Zr diffusion along the Σ13 (320)[001] symmetric tilt grain boundary in fcc Cu by GGA-PBEsol (remark: the same calculation in r2SCAN missed its lab check) → energy of substitutional Zr relative to the lowest-energy Zr configuration there 0.00 eV, relative energy of the substitutional Zr–vacancy pair on Cu sites, referenced to the most stable Zr state there 0.04 eV, energy difference between the Zr interstitial or interstitialcy and the most stable state of Zr there 0.07 eV
diffusive transport of Zr in a bulk bcc Mo matrix by GGA-PBEsol (remark: the same calculation in r2SCAN missed its lab check) → energy of substitutional Zr relative to the lowest-energy Zr configuration there 0.00 eV, relative energy of the substitutional Zr–vacancy pair on Mo sites, referenced to the most stable Zr state there 2.82 eV